We ran an independent-particle absorption spectrum (r2SCAN, shifted to HSE06's gap) on Cd$_3$Ga$_2$Si$_2$As$_2$P$_2$S$_4$ (#3) (gap: HSE06, wavelength: 532, thickness: 500) and found that its calculated absorption onset offset E$_{onset}$ − E$_g$ is 0.20 eV, its n(532 nm) is 3.03 and its optical anisotropy Δn (532 nm) is 0.100.